DFT results

Formula  Symmetry  Functional  Density [g/cc]  Average distance from each atom to its closest neighbor [Å]  Cell parameter a [Å]  c-axis length [Å]  Average Co-site bond length (14 nearest neighbors) [Å]
Al7Co2Ni3Pt2  P4/mmm, tetragonal  r2SCAN meta-GGA  8.379  2.495  2.856  21.21  2.652